First-principles data

Compound; Symmetry; Case; Method; Remark; Result
hydrogen abstraction from NH3* by acac*, yielding NH2* and Hacac*, on Rh(211); -; Hacac: acetylacetone (enol), acac: acetylacetonate; r2SCAN+rVV10//rev-vdW-DF2; "not checked against measurements; the slab's lower magnetic state isn't used"; reaction energy relative to isolated adsorbed species, without coadsorbate interactions -0.09 eV
Ge-H oxidation in Ge(SiH3)2F-H (SiGe model cluster) by CH3COOOH(aq); -; microsolvated by 3 additional waters, etchant at 1 mol L⁻¹, alternative to the lowest-energy path found, oxidation in a single step; LC-ωPBE-D3(BJ)/SMD//B3LYP-D4; "this method missed its lab check; ωB97M-V's barriers for Ge and SiGe are far above those from measured etch rates"; Gibbs energy of activation at 25 °C taken as the largest increase from the reactants or any preceding minimum 150.7 kJ/mol
gaseous Ta2Cl10 in the saturated vapor over solid Ta2Cl10; -; molecular crystal, space group C2/m, 3 formula units per primitive cell; rev-vdW-DF2; "this method missed its lab check on differences between like compounds; melting and decomposition are ignored; this functional's sublimation energies depend on the pseudopotentials"; amount fraction at the temperature at which the equilibrium vapour pressure is 1 Torr 0.00011
the (433) twin boundary in C11b MoSi2; -; -; DFT-r2SCAN; not checked against measurements; "specific grain boundary energy 1.818 J m⁻²; excess volume divided by interface area, δV 0.20 angstrom"
ionizing collision of an electron with a free RuO2F2 molecule producing RuO2F + F⁺ + 2e; -; -; ωB97M-V//ωB97X-D3(BJ); not checked against measurements; thermochemical threshold at 0 K 20.49 eV
IGZO (InGaZnO4); #10; vacancy–W complex (V_Zn–W_In), q = +1 defect on the In lattice site with d(In–O) = 2.17–2.23 Å (×6), Ga/Zn row-ordered model; DFT-r2SCAN; -; "Bader charge on a single O atom at 1.1 Å from the defect centre -1.06 e; Bader charge on a single O atom at 1.5 Å from the defect centre -1.17 e; mean Bader charge on 2 O atoms at 2.6 Å from the defect centre -1.19 e; Bader charge on a single Zn atom at 2.9 Å from the defect centre 1.35 e; Bader charge on a single Ga atom at 2.9 Å from the defect centre 1.94 e; Bader charge on a single O atom at 3.0 Å from the defect centre -1.25 e"
BCl3(a) → BCl2(a) + Cl(a) on the Cu(111) facet; -; -; optB88-vdW//rev-vdW-DF2; not checked against measurements; reaction energy relative to isolated adsorbed species, without coadsorbate interactions -0.28 eV
reaction ScCp3(g) + 3 AlH3(N(CH3)3)(g) → Al3Sc(s) + 3 CpH(g) + 3 N(CH3)3(g) + 3 H2(g); -; -; optB88-vdW//rev-vdW-DF2; this method missed its lab check, putting depositions too far uphill; "reaction energy without zero-point or thermal corrections 2.15 eV; reaction free energy at 200 °C with each gas at 1 bar -1.06 eV; reaction free energy at 300 °C with each gas at 1 bar -1.71 eV; reaction free energy at 400 °C with each gas at 1 bar -2.36 eV"
the gas-phase dissociative ionization e⁻ + SiMe3(NH2) → SiMe2(NH2) + CH3⁺ + 2 e⁻; -; -; PBE0-D3(BJ)//ωB97X-D3(BJ); not checked against measurements; thermochemical threshold at 0 K 13.72 eV
Ta; Im-3m; interstitial F; PBEsol + defect scattering theory; -; residual resistivity per atomic percent in the dilute limit 4.96 μΩ cm per at.%
β-ZrF4(100) carrying one extra ZrF4 formula unit; -; reaction Zr* + 4 F* + 3 Zn(C2H5)2(g) → ZrF(C2H5)3(g) + 3 ZnF(C2H5)(g) at the added Zr atom (originally bonded to 6 F), lateral cell area of 1.54 nm²; RPBE//r2SCAN+rVV10; r2SCAN+rVV10 missed its lab check on which materials etch; energy of the overall reaction per atom removed 3.63 eV
non-crystalline Al2O3 with 7.2 surface OH groups per square nanometer; -; "reaction O-H* + MoCl5 → O-MoCl4* + HCl at a full inhibitor layer of CF3C2H4SH (bound by CF3C2H4SH + OH* → C3H4SF3* + H2O; 2.7 per nm²), surface cell area 1.11 nm², p = 10 Pa"; transition-state theory on optB88-vdW//r2SCAN+rVV10; "not checked against measurements; an unconfirmed saddle; one patch of a glass that a learned potential made; other bonds change too; the slab has a lower form; with estimated vibrations"; "lg(r_net / s⁻¹) per site, competing pathways excluded, T = 250 °C -5.4; lg(r_net / s⁻¹) per site, competing pathways excluded, T = 400 °C -2.4; lg(r_net / s⁻¹) per site, competing pathways excluded, T = 550 °C -2.4"
one Cr atom on free-standing monolayer 1H-WSe2 with two neighbouring empty Se columns; -; -; RPBE on r2SCAN+rVV10 geometries; the same calculation in r2SCAN+rVV10 missed its lab check; "depth of the deepest binding site below the free-atom energy (positive if bound) 2.22 eV; transition-state energy for penetration relative to the free atom -1.18 eV; relative energy of the deepest site (zero: adatom on pristine sheet) -1.82 eV; energy at the through-sheet saddle point with respect to an adatom on the defect-free sheet -0.78 eV"
vacancy-compensated Al-doped Pca2₁ ZrO2 (Al on 12.5% of cation sites, vacancies on 3.12% of O sites) with the dopants filling adjacent cation planes normal to b in turn; -; unstressed Zr28Al4O62 supercell, single-domain, long axis labelled 1, positive 3 along the polarization relative to the fluorite parent phase; DFT-PBEsol; "not checked against measurements; the polar phase is strongly distorted"; "elastic stiffness constant C44 48 GPa; elastic stiffness constant C55 47 GPa; elastic stiffness constant C66 73 GPa"
gas-phase reaction CuF → Cu + F; -; -; PBE0-D3(BJ); -; "bond dissociation enthalpy (BDE) at 298 K 387.5 kJ/mol; reaction entropy at 298 K and 1 bar 99 J/(mol K)"
the gas-phase dissociative electron attachment e⁻ + BiF → Bi + F⁻; -; -; ωB97M-V//ωB97X-D3(BJ); not checked against measurements; thermochemical threshold at 0 K 0.62 eV
substitutional Cl on the Si site 3.1 Å below the Ni-terminated δ-Ni2Si(100) surface; -; b < a < c setting; BEEF-vdW on rescaled rev-vdW-DF2 geometries; "the same calculation in rev-vdW-DF2 missed its lab check on pure metals; the clean slab may be magnetic"; substitution energy of Cl for Si (Cl referenced to gas-phase HCl minus ½ H2, Si to solid Si) 4.39 eV
amorphous mixed oxide of indium, gallium and zinc in the atomic proportions 1:1:2; -; "Zn atom (bonded to 4 O; 1.94 Å from the defect) at an O vacancy (charge +2; the missing O was bonded to 2 Ga and 1 Zn; nearest metals Ga at 1.7 Å, Zn at 1.9 Å, Ga at 1.9 Å, Zn at 3.3 Å and In at 3.3 Å)"; DFT-r2SCAN; "not checked against measurements; a learned potential made the glass; the structure isn't a minimum in HSE06; includes a lasting rearrangement of the glass; without the cell's charged background, about 0.2 eV higher per unit of positive charge; with the core hole its sign may differ"; "Zn 1s binding energy shift without final-state effects, relative to the Zn average in the defect-free film 0.42 eV; change in the atom's initial-state Zn 1s binding energy on introducing the defect 0.52 eV"
substrate-free ZrO2 film 6 cation layers thick, cut parallel to the (112) plane of the tetragonal P42/nmc crystal; -; indices based on a 3.6 × 3.6 × 5.2 Å unit cell, bare surfaces, symmetry preserved; r2SCAN+rVV10; "not checked against measurements; keeps its phase only while its symmetry is held; the k-mesh can miss a band edge"; "E_vac − E_VBM averaged over both surfaces 5.55 eV; χ (mean of both faces) 1.62 eV; calculated energy gap (counting any surface states) 3.9 eV"
F at the Rh/TaN coincidence phase boundary, (111) plane of Rh against the Ta-terminated (0001) plane of WC-type TaN; -; 1 solute per 1.00 nm², 16:13 surface unit cell match, twist angle 13.9°, TaN strain 1.5% and 1.5%; DFT-r2SCAN; "not checked against measurements; an idealized interface, with no sites tried inside the TaN"; segregation energy at the preferred site with respect to the substitutional position in bulk Rh (negative = exothermic) -2.96 eV
α-quartz silicon dioxide; -; Y at the Si position (Y_Si), net spin moment: 2 μB for charge +1, 1 μB for charge 0; HISS; "it has rearranged away from the named sites; the same atoms are lower as another defect; this method missed its lab check"; "donor level (+1/0) above E_v 1.73 eV; donor level (+1/0) below E_c 7.25 eV"
gas-phase dissociation tmeda → CH2NMe2 + CH2NMe2; -; parent molecule: tetramethylethylenediamine; PBE0-D3(BJ)//ωB97X-D3(BJ); not checked against measurements; BDE at 0 K 2.82 eV
O2 adsorbed on bare Si0.5Ge0.5(100), with buckled dimers (p(2×2)); -; coverage 0.82 per nm², intact; r2SCAN+rVV10; "one random arrangement of the alloy; at best metastable, as a reacted form is lower in r2SCAN+rVV10"; "deformation energy of the surface 0.47 eV; adsorbate strain energy (distortion/interaction analysis) 1.70 eV; interaction term of the adsorption energy, with adsorbate and surface in their deformed geometries -4.54 eV; nonlocal vdW term of the adsorption energy -0.11 eV; zero-point energy change upon adsorption (ΔZPE) 0.05 eV; highest harmonic wavenumber of the adsorbate 860 1/cm"
clean Ru(0001) surface; -; "reaction [C6H15O3Si]* + Hf(NEtMe)4 → NEtMe* + [C6H15O3Si]Hf(NEtMe)3* (Hf(NEtMe)4 = tetrakis(ethylmethylamido)hafnium) at a full inhibitor layer of trimethoxy(propyl)silane (bound by Si(nPr)(OMe)3 → SiC6H15O3* + ½ H2; 1.9 per nm²), lateral cell area: 1.57 nm²"; r2SCAN+rVV10; not checked against measurements; "E_TS − E(separated reactants) 1.79 eV; E_a from the adsorbed state 2.70 eV; energy of the adsorbed products relative to the separated reactants -0.09 eV"
clean Co(0001) surface; -; "surface Co atom (bonded to 9 Co, and to O of the adsorbate; 0.1 Å above the adsorbate-free surface's top heavy atom; one of 2 alike) beside intact adsorbed MeCHO, adsorbate coverage of 1.19 per nm²"; r2SCAN on r2SCAN+rVV10 geometries; -; "Bader effective charge of cobalt in the ground state 0.18 e; net Bader charge of the core-ionized cobalt atom, core-hole charge included 0.04 e; Co local magnetic moment (spin part, ground state) 1.91 Bohr magnetons; local spin magnetic moment on Co in the core-hole state 0.58 Bohr magnetons"
H2O/2OH defect from one additional water molecule in amorphous In-Ga-Zn-O (cation composition 1:2:1); -; at a site beside a void where it rests at charge 0 as two hydroxyls, with O bonded to Ga at 1.92 Å, Ga at 2.03 Å, and O bonded to Ga at 1.92 Å, Ga at 2.03 Å, Fermi level at the conduction band minimum, against water vapour; DD-PBE0; "a learned potential made the glass; not checked against measurements, and a related check on crystals missed; without dispersion; one site in one model; includes a lasting rearrangement of the glass"; formation energy of the defect in the 0 charge state -0.90 eV
the gas-phase ion-pair formation e⁻ + TiMeF → TiF⁺ + CH3⁻ + e⁻; -; -; PBE0-D3(BJ)//ωB97X-D3(BJ); not checked against measurements; thermochemical threshold at 0 K 9.74 eV
gaseous GaCl(OH)2; -; -; PBE0-D3(BJ); -; "permanent electric dipole moment 1.11 D; E(HOMO) -9.32 eV; calculated HOMO/LUMO gap, ΔE_H-L 7.80 eV; zero-point vibrational energy (ZPVE) 75.7 kJ/mol; S°(298 K) 324 J/(mol K); calculated harmonic wavenumber of the strongest IR absorption band 365 1/cm"
*SiBrI2 → *SiI2 + *Br on t-WSi2(112) (tetragonal phase, Si-terminated); -; -; RPBE//rev-vdW-DF2; "not checked against measurements; a pose with a barely broken bond is lower"; reaction energy relative to isolated adsorbed species, without coadsorbate interactions -0.66 eV
reaction Ni(CH3N(CH3)CHCH(CH3)O)(dmap)* → Ni(dmap)* + CH3N(CH3)CHCH(CH3)O* on Ni/Si-terminated NiSi(111); -; dmap: 1-dimethylamino-2-propoxide; harmonic transition-state theory on rev-vdW-DF2; "this method missed its lab check on barriers; the saddle has no imaginary mode on a rigid slab; the barrier may be too low, as DFT didn't follow the whole path"; "log10 k_fwd (s⁻¹) at 200 °C 10.5; log10 k_fwd (s⁻¹) at 300 °C 10.9; log10 k_fwd (s⁻¹) at 400 °C 11.3; common logarithm of the rate constant of the back reaction in s⁻¹ per site, at 300 °C and unit coverages -3.2"
Sr-site-substituted SrTiO3 in the perovskite structure (4 Ca per 8 f.u.); -; one quasi-random cell, (110) film at 0% biaxial strain, space group Pm; r2SCAN+rVV10; "not checked against measurements; for one orientation of the dopants"; "ECoN(Ca) 8.2; largest Ca displacement magnitude u_max from ideal positions 0.47 angstrom; average Ti bond length 1.940 angstrom; min. Ti bond length 1.823 angstrom; ECoN(Ti) 5.6; largest Ti displacement magnitude u_max from ideal positions 0.18 angstrom"
single gas-phase pair of neutral F and Cr atoms; -; ΔE = E_pair − ΣE_atom, lowest electronic state identified; scalar-relativistic MP2; "not checked against measurements; less sure, as one determinant describes the pair poorly"; interatomic potential at 0.2 Å 4407.0 eV